Computed values

formula, symmetry, case, method, remark, result
silicon, -, "Au_Si-Cr_i pair, charge -1, spin 2, about Cs symmetry, nucleus: Au with 4 Si at 2.32 to 2.48 Å and 1 Cr at 2.59 Å, part of the defect, 2.59 Å from the atom with the most spin", DD-PBE0 on HSE06 geometries, "transition-metal guests' couplings missed their lab check; sensitive to the k-mesh; rough, as it's sensitive to the k-mesh", isotropic HFCC of gold-197 10.8 MHz; ¹⁹⁷Au anisotropic hyperfine coupling b (A∥ = a + 2b) -2.13 MHz
cubic SrTiO3, Pm-3m, interstitial Li, DD-RSH-CAM + a hydrogenic model with r2SCAN's band mass, a lower state may be missing; this method missed its lab check, (+/0) thermodynamic transition level above the valence band edge 4.27 eV; (+/0) thermodynamic transition level below the conduction band edge 0.00 eV
"In-Ga-Zn oxide (amorphous, 1:1:2 metal atomic ratio)", -, "O atom (bonded to 2 In and 2 Zn; 3.00 Å from the defect) at interstitial H (charge -1; as a hydroxyl; nearest metals Zn at 2.2 Å, In at 2.4 Å, Zn at 2.4 Å, Zn at 2.7 Å and Zn at 3.0 Å)", r2SCAN, "not checked against measurements; a learned potential made the glass; it may ionize in a larger cell; metals trap two of the electrons, and in HSE06 such forms are almost never as stable as charge +1; without the cell's charged background, about 0.2 eV higher per unit of positive charge; with the core hole its sign may differ", "O 1s binding energy shift in the initial-state approximation, relative to the O mean in the pristine film -0.08 eV; initial-state contribution to the O 1s binding energy shift, referenced to the same atom with no defect present -0.04 eV"
the product complex of the gas-phase ligand exchange Ta((CH3)3CN)(N(CH3)2)3 + SiH(CH3)3 → TaH((CH3)3CN)(N(CH3)2)2 + Si(CH3)3(N(CH3)2), -, singlet, ωB97X-D3(BJ), -, r(Ta–N) of the scissile bond 2.38 Å; bond order (Mayer) of the Ta–N bond broken on going from reactants to products 0.31; r(Si–H) of the scissile bond 2.66 Å; bond order (Mayer) of the Si–H bond broken on going from reactants to products 0.05; distance between the Ta and H atoms that become bonded in the reaction 1.85 Å; Ta–H Mayer BO (bond made in the reaction) 0.92
amorphous indium gallium oxide with an atomic In:Ga ratio of 1:5, -, "14 non-hydroxyl O atoms (those within 4 Å of the defect) at interstitial H (charge +1; as a hydroxyl; nearest metals Ga at 2.3 Å, Ga at 2.5 Å, Ga at 2.6 Å, Ga at 3.0 Å and Ga at 3.2 Å)", r2SCAN, "not checked against measurements; a learned potential made the glass; without the cell's charged background, about 0.2 eV higher per unit of positive charge", initial-state ⟨EB(defect) − EB(no defect)⟩ for the O 1s level of the same atoms 0.22 eV
HZO, "Pc, monoclinic", "Al_Hf-Si_Hf pair, atomically ordered alloy, global-minimum geometry for each charge state q", HSE06, not checked against measurements, "shift of the defect formation energy on -1.5% hydrostatic volume change, q = -1, Fermi level pinned at the valence band maximum 14 meV; shift of the defect formation energy on +1.5% hydrostatic volume change, q = -1, Fermi level pinned at the valence band maximum -36 meV; ΔE_form (-2% biaxial strain, (001) plane, q = -1, EF at VBM) 40 meV; ΔE_form (+2% biaxial strain, (001) plane, q = -1, EF at VBM) -316 meV; formation energy relative to the unstrained crystal at -1% strain under [100] uniaxial stress, charge -1, Fermi energy at the valence band edge 70 meV; formation energy relative to the unstrained crystal at +1% strain under [100] uniaxial stress, charge -1, Fermi energy at the valence band edge -100 meV"
amorphous Ga-Zn oxide (Ga:Zn = 1:1), -, "O atom (bonded to 1 Ga and 2 Zn; 3.36 Å from the defect) at an O vacancy holding two H (charge 0; as two H on metals; the missing O was bonded to 2 Ga and 1 Zn; nearest metals Ga at 1.7 Å, Ga at 2.9 Å, Ga at 3.1 Å, Zn at 3.6 Å and Ga at 3.7 Å)", LAK on r2SCAN geometries, such values missed their lab check; a learned potential made the glass; includes a lasting rearrangement of the glass, C_Q (e²qQ/h) of ¹⁷O 4.76 MHz
OH-terminated amorphous HfO2 (6.7 OH nm⁻²), -, "Si atom (bonded to 2 H and 2 N) of intact adsorbed SiH2(NMe2)2, adsorption density 0.84 nm⁻²", r2SCAN ΔSCF on r2SCAN+rVV10 geometries, "its lab check passed, but had no case like this; one small patch, and a learned potential made the glass", "Si 2p3/2 binding energy (referenced to the vacuum level of the adsorbate-free surface, calibrated to one measured line) 105.87 eV"
interstitial hydrogen in amorphous indium gallium tin oxide (In:Ga:Sn = 4:1:1), -, "charge +1, hydroxyl O bonded to Ga at 2.07 Å and In at 2.19 and 2.29 Å, next O at 1.79 Å from H", r2SCAN, a learned potential made the glass; this method's wavenumbers just missed their lab check, "ω(O-H), harmonic stretch 3491 cm⁻¹; d_O-H 0.976 Å; Bader charge on H 0.60 e"
the aqueous equilibrium [Mn(C5H7O2)(H2O)4]⁺ ⇌ [Mn(C5H7O2)(OH)(H2O)2] + H2O + H⁺, -, "ligand, in any protonation state: acetylacetonate", PBE0-D3(BJ)/SMD//B3LYP-D4 with no outer waters and a literature proton hydration energy, the same calculation in ωB97M-V/SMD missed its lab check; the method's mean absolute error on like measurements is 4.1 log units, pKa (25 °C) 13.1
amorphous In-Ga oxide (In:Ga = 3:1), -, "O atom (bonded to 2 In and 1 Ga; 2.61 Å from the defect) at an O vacancy (charge +2; the missing O was bonded to 2 In and 2 Ga; nearest metals Ga at 2.3 Å, In at 2.3 Å, Ga at 2.4 Å, In at 2.6 Å and Ga at 3.4 Å)", r2SCAN, "not checked against measurements; a learned potential made the glass; includes a lasting rearrangement of the glass; without the cell's charged background, about 0.2 eV higher per unit of positive charge; with the core hole its sign may differ", "O 1s binding energy shift in the initial-state approximation, relative to the O mean in the pristine film 0.34 eV; initial-state contribution to the O 1s binding energy shift, referenced to the same atom with no defect present 0.43 eV"
monocation [VO(H3SiO4)(H2O)4]⁺ in water solution, -, "distorted octahedral, doublet, ligand bound by 1 O, protonated at O ×3; ligand, in any protonation state: silicate", B3LYP-D4/C-PCM with no outer waters, -, V–O(ligand) distance 1.900 Å; V–O(oxo) bond distance 1.587 Å; shortest V–OH2 bond length 2.061 Å; d_max(V–OH2) 2.291 Å
4H-SiC (P63mc) with Ti on 6.25% of the Si sites (3.0×10²¹ cm⁻³), -, "periodic array of neutral dopants, site beside 4 C (quasi-cubic), at the undoped r2SCAN lattice, site symmetry 3m, no spin-orbit coupling", HSE06 on r2SCAN geometries, not checked against measurements, theoretical bandgap of the undoped material 3.137 eV
second intermediate in the aqueous cleavage of the Si-O bond of Si(OH)3-OH by H3PO4, -, "6 further explicit waters, etchant at 1 mol/L, associative path; at this point: adduct", ωB97M-V/SMD//B3LYP-D4, -, WBI of the Si–O bond to the leaving group 0.40; net atomic charge of the silicon centre from intrinsic atomic orbitals 1.88 e; partial charge on the leaving oxygen from intrinsic atomic orbital analysis -0.71 e
"P21/c Hf0.25Zr0.75O2 with 6.25% of the cations replaced by Y, charge-balanced by O vacancies at 1.56% site concentration", -, "fully relaxed Zr23Hf7Y2O63 supercell, one special quasi-random structure", PBEsol, -, pseudocubic short-axis length 5.155 Å; length of the middle pseudocubic axis 5.207 Å; longest pseudocubic axis 5.315 Å
4H-silicon carbide, "P6_3mc, hexagonal", "point defect Ag_Si, 4H polytype, charge 0, spin 3/2, on the hexagonal site of Si, about C3v symmetry, nucleus: Si with 4 C at 1.84 to 1.89 Å, 3.11 Å from the atom with the most spin, mean of 6 alike", DD-PBE0 on HSE06 geometries, -, spin density integrated over the atom's Voronoi cell 0.014 electrons
Si3N4 on the polar faces of GaN, -, "Si dangling bond (backed by three N) (charge 0; spin moment 1 μB; 5.1 Å into the amorphous Si3N4 from the interface at the N face (000-1) of GaN; nearest its centre are Si at 0.0 Å, N at 1.7 Å and N at 1.7 Å) in a stack", PBEsol on HSE06 geometries, atoms' shifts narrowly missed their lab check; one small model of the interface, "initial-state Si 2p binding energy shift due to the defect, for a single atom 0.0 Å from the defect centre 0.23 eV; defect-induced ΔEB(N 1s) (initial state, averaged over 2 atoms 1.7 Å from the defect center, lower of 2 distinct values there) 0.07 eV; defect-induced chemical shift of the nitrogen 1s binding energy (initial state, one atom, higher-valued of 2 environments at 1.7 Å from the defect centre) 0.14 eV; average initial-state Si 2p BE shift due to the defect for 2 atoms 2.7 Å from its center 0.01 eV; initial-state Si 2p binding energy shift due to the defect, for a single atom 2.8 Å from the defect centre 0.02 eV; initial-state N 1s binding energy shift due to the defect, for a single atom 2.9 Å from the defect centre 0.02 eV"
cubic hafnium carbide, "Fm-3m, cubic", point defect Ni_i, PBEsol on r2SCAN geometries, not checked against measurements, E_sol(Ni) vs. bulk Ni 4.95 eV
A-lanthanum oxide, -, "point defect Rh_La, using elemental reference phases for the atomic chemical potentials", HSE06, a hybrid suits this metal reservoir poorly; not checked against measurements, "defect formation energy ΔHD,q (q = +4, EF = EV) 3.65 eV"
SiCl4 on Si-terminated CoSi2(111) with 6.3 preadsorbed CH2CHCH2 per nm², -, slab cell with a surface area of 1.12 nm², rev-vdW-DF2, the surface itself rearranges; the search may have missed a lower arrangement of the layer, longest intra-adsorbate Cl-Si bond length 2.04 Å
"In-Ga-Zn oxide (amorphous, 2:1:2 metal atomic ratio)", -, "O atom (neighbours Ga at 1.95 Å (which has 4 O), Ga at 1.99 Å (4 O), Zn at 2.11 Å (5 O), In at 2.33 Å (5 O); 1.64 Å from the defect) at an O vacancy (charge +2; the missing O was bonded to 2 In, 1 Ga and 1 Zn; nearest metals Ga at 1.6 Å, Zn at 1.9 Å, In at 2.5 Å, In at 2.7 Å and In at 3.3 Å), broadened by 1 eV, energy scale aligned to the experimental peak of ZnO", r2SCAN with a full core hole, such values missed their lab check; a learned potential made the glass; includes a lasting rearrangement of the glass, "O K-edge onset energy (σ = 0.25 Mb) 531.67 eV; O K-edge XAS centroid (528–548 eV) 538.70 eV; O K-edge XANES peak energy (peak 1 of 2) 532.9 eV; E_peak (O K-edge XAS, 2nd of 2 peaks) 545.4 eV"
vitreous Hf2Si2O5N2, -, "one H2O molecule, lowest-energy interstitial site of one cell, centre 2.22 Å from the nearest pristine host atom, shortest contact with the host H···O 1.61 Å, static configuration", r2SCAN+rVV10, "a learned potential made the glass; bonds of the glass change; for the intact gas, which may also react with the glass", QTAIM charge of the molecule -0.02 e; greatest distance between bonded atoms of the molecule 1.033 Å; maximum host-atom displacement 0.62 Å; glass strain energy 0.78 eV
gallium arsenide, -, "point defect Ru_i, spin state with total moment 1 μB for defect charge +1 and 2 μB for defect charge 0", HSE06, -, configuration coordinate displacement ΔQ for the +1/0 transition 2.98 amu^½ Å; largest single-atom relaxation between charge states +1 and 0 0.09 Å
combined attack of H3PO4(aq) and H3O⁺(aq) that cleaves the Si–N bond in silicon nitride modeled as the cluster Si(NH2)3-NH2, -, "microsolvated by 3 additional H2O, c(preassociated etchant) = 1 mol/L, associative path", PBE0-D3(BJ)/SMD//B3LYP-D4, this method missed its lab check, "Gibbs free energy of the first intermediate (adduct) relative to the separated reactants at 25 °C -69.4 kJ mol⁻¹; relative Gibbs energy of the adduct INT2 (25 °C, separated reactants as zero) -71.8 kJ mol⁻¹; ΔG(TS2, 4 H transfers) vs. separated reactants at 25 °C -58.5 kJ mol⁻¹"